Calculated properties

rutile TiO2 [P42/mnm], Pd on Ti's site, charge -2, spin 1, about D2h symmetry, nucleus: Ti with 6 O at 1.86 to 2.03 Å, 3.53 Å from the atom with the most spin, mean of 4 alike by r²SCAN on HSE06 geometries (remark: hardly checked against measurements for such a metal; much of the isotropic part may be the PAW potential's error; the orbital term is left out, and may be large; in a test radical the isotropic part was over 25% off the all-electron value) → ⁴⁷Ti isotropic hyperfine coupling constant 0.24 MHz